Computed values

| Crystal | Case | Functional | Remark | Result |
|---|---|---|---|---|
| polar orthorhombic (Pca21) HfO2 with Cd on 9.38% of the cation sites and compensating vacancies on 4.69% of the O sites | stress-free, one quasi-random Hf29Cd3O61 cell | r2SCAN+rVV10 | - | volume per cation site 33.36 Å³; avg. polar displacement of anions vs. ideal fluorite lattice sites 0.243 angstrom |
| w-GaN:Y with Y at 16.7% of cation sites | (0001)-oriented film at +2% epitaxial strain, biaxial, one Ga40Y8N48 special quasirandom structure, uniform switching through the hexagonal layered (h-BN-type) phase | r2SCAN+rVV10 | - | transition-state cell volume normalised by the number of cation sites 23.87 Å³; saddle-point c/a ratio 1.466; computed band-gap energy (at the transition state) 1.79 eV |
| Y,Sc-codoped polar orthorhombic (Pca2_1) Hf0.5Zr0.5O2 with Y on 6.25% and Sc on 6.25% of the cation sites and compensating vacancies on 3.12% of the O sites | stress-free, one SQS (Hf14Zr14Y2Sc2O62), homogeneous switching, polar layers become spacers and spacers become polar | r2SCAN+rVV10 | the polar phase is strongly distorted | transition-state cell volume normalised by the number of cation sites 33.92 Å³; computed band-gap energy (at the transition state) 4.11 eV |
| HfO2 (polar orthorhombic Pca2₁) doped with In on 6.25% of the cation sublattice and charge-balanced by vacancies on 1.56% of O sites | (001) film, εxx = εyy = +2%, single SQS cell (Hf30In2O63) | r2SCAN+rVV10 | - | volume per cation site 34.24 Å³; avg. polar displacement of anions vs. ideal fluorite lattice sites 0.250 angstrom; average in-plane normal stress, (σ1 + σ2)/2, tension positive 8.5 GPa |
| t-phase HfO2 (space group P42/nmc) with 75 cation% Zr | σ = 0, single SQS configuration, Zr24Hf8O64 | r2SCAN+rVV10 | - | volume per cation site 33.42 Å³ |
| beryllium- and zirconium-codoped wurtzite AlN, with 12.5% and 12.5% of cation sites occupied, respectively | σ = 0, single SQS configuration, Al36Be6Zr6N48 | r2SCAN+rVV10 | - | volume per cation site 21.25 Å³; ratio of the c to the a lattice parameter 1.560; mean internal coordinate u 0.3908 |
| tetragonal (P42/nmc) HfO2:Al with Al at a cation-site fraction of 6.25% and compensating V_O at an O-site fraction of 1.56% | epitaxially strained to the (001) plane of the polar phase at +3% biaxial strain, in its own lowest-energy orientation, single Hf30Al2O63 SQS | r2SCAN+rVV10 | the tetragonal cell is distorted, and is tetragonal only on average | volume per cation site 34.51 Å³; average in-plane normal stress, (σ1 + σ2)/2, tension positive 8.0 GPa |
| polar orthorhombic (Pca21) HfO2 with Gd on 12.5% of the cation sites and compensating vacancies on 3.12% of the O sites | (111) film at -2% biaxial strain, one quasi-random Hf28Gd4O62 cell | r2SCAN+rVV10 | - | volume per cation site 33.44 Å³; avg. polar displacement of anions vs. ideal fluorite lattice sites 0.244 angstrom; average in-plane normal stress, (σ1 + σ2)/2, tension positive -6.2 GPa |